Crystal	Case	Theory	Remark	Result
amorphous SiO2 bearing 4.1 OH groups per square nanometer	N atom (in a molecule with no bond to the surface; bonded to 2 C and Si; accepting an H bond from O; one of 2 alike) of intact adsorbed SiMe2(NMe2)2, 0.69 nm⁻² coverage	r2SCAN ΔSCF on r2SCAN+rVV10 geometries	its lab check passed, but had no case like this; one small patch, and a learned potential made the glass; the surface is metastable, as it has a lower form	binding energy E_b of the nitrogen 1s level with respect to the vacuum level of the surface without adsorbates (calibrated to one measured line) 404.67 eV
β-Si3N4(0001) slab terminated by 6.0 NH2 and 6.0 NH per square nanometer of surface	N atom (in C6H18N3Zr; bonded to 2 C and Zr; accepting an H bond from N; one of 3 alike) of the adsorbed product of the step N-H* + Zr(NMe2)4 → N-Zr(NMe2)3* + HNMe2, 0.67 nm⁻² coverage	HSE06 ΔSCF on r2SCAN+rVV10 geometries	its lab check passed, but had no case like this; the product may have lower forms	binding energy E_b of the nitrogen 1s level with respect to the vacuum level of the surface without adsorbates (calibrated to one measured line) 401.24 eV; nitrogen 1s core-electron binding energy shift (ΔCEBE) from the same level in the substrate 0.80 eV